{"formula": "intermediate of the gas-phase protolysis TaI5 + HN(CH3)2 → Ta(N(CH3)2)I4 + HI", "case": "S = 0, reacting bonds present: only the original H-N and the newly formed Ta-N", "xc": "ωB97X-D3(BJ)", "r(H–I) for the bond made in the reaction [Å]": 2.19, "Mayer bond order of the H–I bond formed in the reaction": 0.51}
{"formula": "pre-reactive complex in the gas-phase reaction of MoI4 with (CH3)2NNH2 forming Mo(CH3N(CH3)NH)I3 and HI", "case": "on the triplet surface", "xc": "ωB97X-D3(BJ)", "r(H–I) for the bond made in the reaction [Å]": 3.00, "Mayer bond order of the H–I bond formed in the reaction": 0.02}